Calculated properties

1. tetragonal CsRb3Se2 in #115, constrained to the CsRb3S2 lattice: HSE06 hybrid DFT average nearest-neighbor distance 3.404 Å, ⟨dNN⟩ (Se site, 8-fold coordination) 3.416 Å
2. monoclinic AuInTe4 in #12: r2SCAN meta-GGA DOS near EF (about ±0.2 eV) 0.366 states/eV per atom
3. orthorhombic MoCo2B4 in #71: HSE06 hybrid DFT formation energy from the elements -0.3 eV atom⁻¹
4. monoclinic InGaBP3 in #8: DFT (PBEsol) calculated minimum direct energy gap 0.609 eV
5. hexagonal C40 titanium disilicide: HSE06 hybrid DFT DOS near EF (about ±0.2 eV) 0.316 states/eV per atom
6. monoclinic Hg4S3Se in #8: DFT (PBEsol) volume per atom 26 Å3/atom
7. CuAuSn in I4/mmm, +1% biaxial strain in the (001) plane: PET-OMAD-S (machine-learned potential) lowest q = 0 optical phonon frequency ν_opt (minus sign if imaginary) 23.71 cm-1
8. rhombohedral Sn4SSeTe2 in #160, at a pressure of 3 GPa: SevenNet-l3i5 (machine-learned potential) (remark: without LO-TO splitting) highest phonon wavenumber at q = 0 (without LO–TO splitting) 186 cm-1
9. SrZrSeO6 in P312: G0W0+BSE binding energy of the first direct exciton 0.936 eV, 589 nm refractive index with excitonic contributions included 1.964
10. tetragonal SrYNO in #123, constrained to the CaYNO lattice: HSE06 hybrid DFT calculated bandgap 1.0 eV
11. tetragonal LaHfGe in #129: r2SCAN meta-GGA ρ_calc 8.550 g/cc, average nearest-neighbor distance 2.974 Å, lattice constant a 4.288 Å, cell parameter along the c axis 8.239 Å, ⟨dNN⟩ (Hf site, 8-fold coordination) 2.949 Å
12. cubic MnFe3 in #221: DFT (PBEsol) (remark: doubtful) DOS near EF (about ±0.2 eV) 0.936 states/eV per atom, mean Fermi speed 3.061 10⁵ m/s, spin polarisation in the vicinity of the Fermi level -36.53 %, isotropic shear modulus μ (Hill approximation) 155.2 GPa, aggregate Young's modulus Y (VRH) 376.3 GPa, C11 333.0 GPa
13. monoclinic Cu2CdSnSe3Te in #8, ε_biax = -1% in the (010) plane: HSE06 hybrid DFT calculated minimum direct energy gap 0.716 eV, strain energy 1.840 meV/atom, average in-plane stress (tensile positive) -1.070 GPa
14. SnSiO4 in Cmmm: r2SCAN meta-GGA calculated bandgap 3.0 eV
15. cubic Cd7Sn in #225: HSE06 hybrid DFT lowest q = 0 optical phonon frequency ν_opt (minus sign if imaginary) 38.64 cm-1
16. trigonal CsLiZrF6 in #149: r2SCAN+D3(BJ)-ATM lowest q = 0 optical phonon frequency ν_opt (minus sign if imaginary) 49.39 cm-1, mean high-frequency relative permittivity 2.004, directionally averaged long-wavelength refractive index 1.416, linear birefringence (e-ray index minus o-ray index) -0.001